According to r2SCAN+rVV10, Mg2ZnO3 [Cmc21] has a shear elastic modulus of 46 GPa and a Young's modulus of elasticity of 124 GPa.
At the DFT-r2SCAN level, Fe2P-type Ni2P shows a shear elastic modulus of 43 GPa and a Young's modulus of elasticity of 120 GPa.